First-principles data

Calculations on an inhibitor layer of hexanethiol (bound by HexSH + OH* → C6H13S* + H2O) on a-HfO₂ with an OH site density of 6.7 sites/nm² (1.19 nm² supercell) with optB88-vdW//r2SCAN+rVV10 (remark: r2SCAN+rVV10 missed its lab check on layers' densities and losses; one patch of a glass that a learned potential made; the full layer is unfavourable at 200 °C and 100 Pa) yield a maximum coverage before sites run out or added molecules gain over 0.8 eV less than the first of 4.2 molecules per nm².
With PBEsol + Boltzmann transport with a constant mean free path, we obtain for CeMg2Si2-type BaPd₂As₂ (at the r2SCAN equilibrium geometry) (remark: not checked against measurements) a transverse orbital magnetoresistance Δρ/ρ at Bλ = 100 T nm (averaged over three axes) of 1.2 %, a transverse orbital magnetoresistance Δρ/ρ at Bλ = 1000 T nm (averaged over three axes) of 24 %, an orbital Δρ_∥/ρ_0 averaged over three axes at Bℓ = 100 T·nm of 0.23 % and an orbital Δρ_∥/ρ_0 averaged over three axes at Bℓ = 1000 T·nm of 3.7 %.
With r2SCAN+rVV10, we obtain for polar orthorhombic (Pca21) ZrO2 with La on 12.5% of the cation sites, Ti on 6.25% of the cation sites and compensating vacancies on 3.12% of the O sites (stress-free, one quasi-random Zr26La4Ti2O62 cell) (remark: not checked against measurements; the polar phase is strongly distorted) an a-axis lattice constant of 5.255 Å, a lattice parameter b of 5.154 Å and a c of 5.156 Å.
With r2SCAN-D4/SMD//B3LYP-D4, we obtain for Si–N bond cleavage by aqueous H₂PO₄⁻ in the silicon nitride cluster model Si(NHSiH₃)₂(OH)-NHSiH₃ (3 additional explicit water molecules, 1 M etchant, associative mechanism) (remark: this method missed its lab check; the change with temperature is unreliable; ωB97M-V's Si-N barriers are far below those from measured etch rates) a log10 of the reaction rate per bond in 1/s from the Eyring equation at 80 °C with 1 M etchant of 4.4 and a log10 of the reaction rate per bond in 1/s from the Eyring equation at 160 °C with 1 M etchant of 4.0.
Calculations on OH⁻ attack with Si–N bond breaking at the Si(NH₂)₂-NH site of a Si(NH₂)₂NH(SiH₂NH) ring cluster representing silicon nitride in aqueous medium (3 additional explicit water molecules, 1 M etchant, associative mechanism) with ωB97M-V/C-PCM//B3LYP-D4 (remark: this method missed its lab check; ωB97M-V's Si-N barriers are far below those from measured etch rates) yield an effective activation Gibbs energy at 25 °C (maximum rise above the lowest preceding minimum, reactants included) of 53.0 kJ mol⁻¹ and a log10 of the reaction rate per bond in 1/s from the Eyring equation at 25 °C with 1 M etchant of 3.5.
With B2GP-PLYP-D3(BJ)//ωB97X-D3(BJ), we obtain for the unimolecular gas-phase decomposition of Mo(CO)₅(PF₃) to Mo(CO)₅ + PF₃ (remark: not checked against measurements) a bond cleavage energy at 0 K of 1.78 eV.
Calculations on Mg-substituted rutile TiO₂ (8-f.u. supercell, 1 Mg_Ti, 1 oxygen vacancy) ((101) film strained to lattice-match SnO₂, minimum-energy configuration among those sampled, P1 space group) with r2SCAN+rVV10 (remark: not checked against measurements; for one orientation of the dopants) yield a normalized projection of the VBM onto O atoms of 0.97, a titanium character of the conduction-band-edge states of 0.95 and an oxygen character of the conduction-band-edge states of 0.05.
Calculations on an In atom (bonded to 6 O; 2.66 Å from the defect) at interstitial H (charge +1; as a hydroxyl; nearest metals In at 2.7 Å, In at 2.7 Å, Ga at 2.8 Å, In at 2.8 Å and In at 2.9 Å) in In-Ga-O in the amorphous phase (In:Ga at. ratio 1:1) with r2SCAN (remark: not checked against measurements; a learned potential made the glass; includes a lasting rearrangement of the glass; without the cell's charged background, about 0.2 eV higher per unit of positive charge; with the core hole its sign may differ) yield an In 1s XPS binding energy shift (initial-state approximation) referenced to the mean of all In sites in the defect-free film of -0.17 eV and an In 1s BE shift (initial state only, same atom, defective minus pristine) of 0.34 eV.
With optB88-vdW//rev-vdW-DF2, we obtain for cyclo[C(CH2)CHCHCHCHCH] adsorbed on Mo(110) precovered with 9.1 O per nm² (1.75 nm² cell) (remark: the same calculation in rev-vdW-DF2 missed its lab check on clean surfaces) a formation energy referenced to gas-phase CH₄ and H₂ of 5.73 eV.
With ωB97M-V//PBE0-D3(BJ), we obtain for the gas-phase reaction Si(NMe2)3(NEtMe) → Si(NMe2)3 + NEtMe (remark: not checked against measurements) a BDE at 298 K of 422.9 kJ mol⁻¹, a ΔG_rxn at 298 K and 1 bar of 355 kJ mol⁻¹, a ΔG_rxn at 500 K and 1 bar of 309 kJ mol⁻¹ and a ΔG_rxn at 700 K and 1 bar of 264 kJ mol⁻¹.
With optB88-vdW//rev-vdW-DF2, we obtain for the (0 0 1) Al₃Ta surface (I4/mmm, no. 139) (outer planes as cut: AlTa/Al2/AlTa/Al2 at depths of 0.0/2.1/4.3/6.4 Å, axes: 3.8 × 3.8 × 8.6 Å) (remark: not checked against measurements) a work function of 4.60 eV. In experiments on Al3Ta (phase not stated), the work function is 3 eV (1500 K, approximate).
With PBEsol on r2SCAN geometries, we obtain for substitutional Si on the W site in WN (Pm3̄m, no. 221) (element-rich limits at μ_i = μ_i(pure element) or where a vacancy formation energy reaches zero, other compounds neglected) (remark: not checked against measurements) a Si impurity formation energy in the W-rich limit, referenced to bulk Si of 2.15 eV and a Si impurity formation energy in the N-rich limit, referenced to bulk Si of 1.05 eV.